{"compound": "Pb3Ti2O7", "space_group": "No. 139", "method": "r2SCAN shifted to the HSE06 gap", "n⊥c (λ = 589 nm)": 2.73, "refractive index nc at 589 nm": 2.70}
{"compound": "Ac3Cu2MnO9", "space_group": "No. 164", "method": "r2SCAN+U shifted to the HSE06 gap", "n⊥c (λ = 589 nm)": 2.18, "refractive index nc at 589 nm": 3.16}
{"compound": "Ho2HfS5", "space_group": "Pnma", "method": "r2SCAN shifted to the HSE06 gap", "index of refraction along a at a wavelength of 589 nm": 2.96, "index of refraction along b at a wavelength of 589 nm": 3.03, "refractive index nc at 589 nm": 2.97}
{"compound": "Na4Sm3BiSe8", "space_group": "R-3m", "method": "r2SCAN+rVV10 shifted to the HSE06 gap", "n⊥c (λ = 589 nm)": 2.83, "refractive index nc at 589 nm": 2.60}
{"compound": "Na3Nd2YS6", "space_group": "No. 12", "method": "r2SCAN shifted to the HSE06 gap", "RI (λ = 589 nm, ⊥ ab plane)": 2.24, "index of refraction along a at a wavelength of 589 nm": 2.39, "index of refraction along b at a wavelength of 589 nm": 2.39}
{"compound": "RbLaO2", "space_group": "P63/mmc", "method": "r2SCAN shifted to the HSE06 gap", "n⊥c (λ = 589 nm)": 1.92, "refractive index nc at 589 nm": 1.83}
{"compound": "FrTiTe2", "space_group": "No. 15", "method": "r2SCAN+rVV10 shifted to the HSE06 gap", "index of refraction along b at a wavelength of 589 nm": 2.34, "refractive index along a* (λ = 589 nm)": 2.37, "refractive index nc at 589 nm": 3.03}
{"compound": "Fr2K4Fe2O5", "space_group": "No. 12", "method": "r2SCAN+U shifted to the HSE06 gap", "index of refraction along b at a wavelength of 589 nm": 1.89, "principal refractive index at 589 nm (44° from a)": 1.91, "n at 589 nm along the indicatrix axis 43° from the crystallographic c axis": 1.96}
{"compound": "Sr2GaIrO6", "space_group": "No. 14", "method": "r2SCAN shifted to the HSE06 gap", "RI (λ = 589 nm, ⊥ ab plane)": 1.17, "principal refractive index at 589 nm (28° from a)": 1.88, "principal refractive index at 589 nm (28° from b)": 2.02}
{"compound": "C10H14O5", "space_group": "No. 2", "method": "r2SCAN+rVV10 shifted to the HSE06 gap", "principal refractive index at 589 nm (18° from b)": 1.52, "n at 589 nm along the indicatrix axis 19° from the crystallographic c axis": 1.64, "principal refractive index at 589 nm (34° from a)": 1.84}
{"compound": "CuAuS4", "space_group": "P2/c", "method": "r2SCAN shifted to the HSE06 gap", "n (λ = 589 nm, E nearly ⊥ bc)": 2.93, "index of refraction along b at a wavelength of 589 nm": 2.79, "n at 589 nm along the indicatrix axis 10° from the crystallographic c axis": 3.73}
{"compound": "Rb2PuO2Cl4", "space_group": "No. 12", "method": "r2SCAN+rVV10 shifted to the HSE06 gap", "principal refractive index at 589 nm (23° from a)": 1.78, "n at 589 nm along the indicatrix axis 31° from the crystallographic c axis": 1.79, "index of refraction along b at a wavelength of 589 nm": 1.82}
{"compound": "Sr(SH)Br", "space_group": "No. 186", "method": "r2SCAN+rVV10 shifted to the HSE06 gap", "n⊥c (λ = 589 nm)": 1.84, "refractive index nc at 589 nm": 1.81}
{"compound": "Ca2FeAl2Si4BO16", "space_group": "P-1", "method": "r2SCAN+U shifted to the HSE06 gap", "principal refractive index at 589 nm (22° from a)": 1.72, "index of refraction at 589 nm for light polarized almost perpendicular to the ac-plane": 1.74, "n at 589 nm along the indicatrix axis 10° from the crystallographic c axis": 1.76}
{"compound": "La2CuPtO6", "space_group": "No. 11", "method": "r2SCAN shifted to the HSE06 gap", "refractive index nc at 589 nm": 2.64, "index of refraction along a at a wavelength of 589 nm": 2.91, "index of refraction along b at a wavelength of 589 nm": 2.92}
{"compound": "CeNI", "space_group": "No. 129", "method": "r2SCAN+rVV10 shifted to the HSE06 gap", "n⊥c (λ = 589 nm)": 3.41, "refractive index nc at 589 nm": 3.00}
{"compound": "C5H2AgN5", "space_group": "No. 33", "method": "r2SCAN+rVV10 shifted to the HSE06 gap", "index of refraction along a at a wavelength of 589 nm": 1.89, "index of refraction along b at a wavelength of 589 nm": 2.29, "refractive index nc at 589 nm": 2.18}
{"compound": "PmBi2PuO8", "space_group": "No. 12", "method": "r2SCAN shifted to the HSE06 gap", "principal refractive index at 589 nm (38° from a)": 2.33, "n at 589 nm along the indicatrix axis 35° from the crystallographic c axis": 2.52, "index of refraction along b at a wavelength of 589 nm": 2.64}
{"compound": "KLiZnSe2", "space_group": "I-4m2", "method": "r2SCAN shifted to the HSE06 gap", "n⊥c (λ = 589 nm)": 2.32, "refractive index nc at 589 nm": 2.29}
{"compound": "C7H11NO3S", "space_group": "No. 9", "method": "r2SCAN+rVV10 shifted to the HSE06 gap", "n at 589 nm along the indicatrix axis 30° from the crystallographic c axis": 1.65, "index of refraction along b at a wavelength of 589 nm": 1.67, "principal refractive index at 589 nm (46° from a)": 1.67}
{"compound": "PbPuBr6", "space_group": "C2/m", "method": "r2SCAN+rVV10 shifted to the HSE06 gap", "n at 589 nm along the indicatrix axis 25° from the crystallographic c axis": 2.05, "index of refraction along b at a wavelength of 589 nm": 2.20, "principal refractive index at 589 nm (41° from a)": 2.28}
{"compound": "CaGdCuS3", "space_group": "No. 63", "method": "r2SCAN shifted to the HSE06 gap", "index of refraction along a at a wavelength of 589 nm": 2.69, "index of refraction along b at a wavelength of 589 nm": 2.60, "refractive index nc at 589 nm": 2.67}
{"compound": "wurtzite-stannite Cu2HgSiS4", "method": "r2SCAN shifted to the HSE06 gap", "index of refraction along a at a wavelength of 589 nm": 2.91, "index of refraction along b at a wavelength of 589 nm": 2.83, "refractive index nc at 589 nm": 3.03}
{"compound": "Li4TiSe4", "space_group": "No. 121", "method": "r2SCAN shifted to the HSE06 gap", "n⊥c (λ = 589 nm)": 2.33, "refractive index nc at 589 nm": 2.34}